DFT results

Within rev-vdW-DF2//r²SCAN+rVV10, the etch step (*O)2SiF2 + HF(g) → (*O)SiF3 + *OH (HF breaking the Si-O back bond, with a neighbouring group of the surface as the proton's relay) on hydroxylated α-quartz SiO2(0001) surface with a geminal silanol density of 9.7 OH/nm² (1.44 nm^2 surface supercell) (remark: r2SCAN+rVV10 missed its lab check on barriers; a higher saddle may lie on the way; the saddle covers only a later part of the step) is found to have an activation energy from the adsorbed state of 1.18 eV.